Computed values

Calculations on the gas-phase ion-pair formation e⁻ + SiClI2 → SiI2⁺ + Cl⁻ + e⁻ with r²SCAN-D4//ωB97X-D3(BJ) (remark: not checked against measurements) yield a thermodynamic energy threshold E_thr at 0 K of 8.09 eV.
Calculations on Zr3Cu4Si2 [P-62m, no. 189] (after r2SCAN structural relaxation) with HSE06 + Boltzmann transport with a constant relaxation time (remark: the same calculation in r2SCAN missed its lab check on Hall coefficients for a constant mean free path; a component's sign depends on the scattering that is assumed) yield a low-field Hall coefficient R0 for H ∥ a at T = 295 K of -2.50 ×10⁻¹⁰ m³/C, a low-field ordinary Hall coefficient RH at 295 K for B ∥ c of 1.06 ×10⁻¹⁰ m³/C and an orientationally averaged weak-field ordinary Hall coefficient at 295 K of -1.31 ×10⁻¹⁰ m³/C.
Calculations on the reaction MoO2Br2 → MoO2Br2* (in which the surface's Si-N bond parts) on a-Si3N4 with an areal density of 4.3 per nm² for NH2 and 4.3 per nm² for NH (1.16 nm² surface unit cell, gas-phase pressure of 10 Pa) with transition-state theory on rev-vdW-DF2//r²SCAN+rVV10 (remark: this method missed its lab check on sticking probabilities; its edge-sharing tetrahedra may be unusually reactive; one patch of a glass that a learned potential made; the slab has a lower form; with estimated vibrations) yield a lg(k/s⁻¹) for the reaction starting from the adsorbed state, 250 °C of 2.9.
With HSE06 hybrid DFT, we obtain for Cu on Zn's site next to F on O's site in wurtzite ZnO [P63mc] (in its lowest form at each charge) (remark: not checked against measurements) a relaxation volume ΔV_rel of the 0 charge state of 5.9 Å3, a biaxial strain coefficient of the formation energy, (001) plane, tensile strain positive, charge state q = 0 of -84 meV/%, a dE_f/dε for uniaxial stress ∥ [100] (ε > 0 in tension, q = 0, min. over orientations) of -25 meV/% and a strain sensitivity of the defect formation energy under [100] uniaxial tensile stress, signed maximum over orientations (q = 0) of -23 meV/%.
Calculations on solid Zr(C4H9Se)2(C5H5)2 (C4H9Se has SMILES CC(C)(C)[Se-]) (crystal of discrete molecules, P41212, 4 f.u. per primitive cell) with r²SCAN+rVV10//rev-vdW-DF2 (remark: the same calculation in rev-vdW-DF2 missed its lab check on differences between like compounds; melting and decomposition are ignored) yield a decimal logarithm of the saturated vapour pressure in Pa at 25 °C of -6.7, a decimal logarithm of the saturated vapour pressure in Pa at 150 °C of 0.4, a decimal logarithm of the saturated vapour pressure in Pa at 200 °C of 2.2, a decimal logarithm of the saturated vapour pressure in Pa at 250 °C of 3.6 and a T_subl at p_sat = 1 Torr of 470 K.
Calculations on an O vacancy holding two H (charge +1; as H2; the missing O was bonded to 3 Ga; nearest metals Ga at 1.8 Å, Ga at 2.2 Å, Ga at 2.3 Å, Ga at 3.3 Å and In at 3.4 Å) in amorphous oxide of In and Ga in the atomic ratio 1:1 with r2SCAN meta-GGA (remark: not checked against measurements; a learned potential made the glass; it may ionize in a larger cell; this form is never the stable one in HSE06) yield an overall ESR hyperfine broadening from In, Ga and H nuclei (standard deviation σ) of 142.6 mT, a square root of the second central moment of the full EPR spectrum due to In, Ga and H hyperfine interactions without the nucleus contributing most of 59.2 mT and a participation ratio P of the spin distribution (~180-atom cell, whole cell = 1) of 0.059.
Calculations on an O atom (bonded to 2 In and 2 Ga; 2.78 Å from the defect) at an O vacancy holding one H (charge -1; as H on metal; the missing O was bonded to 3 Ga; nearest metals Ga at 1.9 Å, Ga at 2.4 Å, Ga at 2.5 Å, Ga at 2.7 Å and Zn at 3.4 Å) in melt-quenched amorphous InGaZnO4 (quench rate 3 K/ps) with LAK on r²SCAN geometries (remark: such values missed their lab check; a learned potential made the glass; it may ionize in a larger cell; metals trap two of the electrons, and in HSE06 such forms are almost never as stable as charge +1) yield a NQCC C_Q for ¹⁷O of 3.34 MHz.
With r2SCAN meta-GGA, we obtain for wurtzite GaN with 4.17% Dy on the cation sublattice (zero pressure, one Ga46Dy2N48 SQS) (remark: not checked against measurements) a unit-cell dimension a of 3.209 Å and a c of 5.211 Å.
Calculations on an isolated pair of neutral S and Ca atoms (lowest electronic state found, relative to the separate atoms) with scalar-relativistic LDA (remark: not checked against measurements) yield an E_int at R = 1 Å of 77.58 eV, an E_int at R = 1.1 Å of 48.68 eV, an E_int at R = 1.2 Å of 31.10 eV, an E_int at R = 1.3 Å of 20.50 eV, an E_int at R = 1.4 Å of 13.29 eV and an E_int at R = 1.5 Å of 7.906 eV.
With ωB97M-V//ωB97X-D3(BJ), we obtain for gaseous CrO2I2 (name: diiododioxochromium) a ΔE for anion relaxation from the neutral equilibrium structure of -0.39 eV.
Calculations on dicobalt hexacarbonyl tert-butylacetylene adsorbed on bare Co(0001) (associative (non-dissociative) adsorption at 0.68 nm⁻²) with r²SCAN+rVV10 yield a maximum change in C–H bond length upon adsorption of 0.129 Å.
With HSE06-D3//r²SCAN+rVV10, we obtain for atomic H adsorbed on Ge(100)-(2×1), with one OH and one H on each dimer, and every OH on the same side of the row (coverage 0.78 per nm², reacted: OH2 (with OH from the surface, unbound)) (remark: not checked against measurements; other products may be lower) an energy change on reactive adsorption of the gas-phase molecule (negative if exothermic) of -1.89 eV.